zinc monoselenide (ZnSe), pair made of H at an interstitial site and a substitutional Cl impurity at the Se site, charge 0, atom: Se with 4 Zn at 2.44 to 2.47 Å, 4.0 Å from the defect | PBEsol ΔSCF on r2SCAN geometries (remark: such values missed their lab check, which had only other elements) | change in selenium 3d binding energy from its perfect-crystal value: 0.09 eV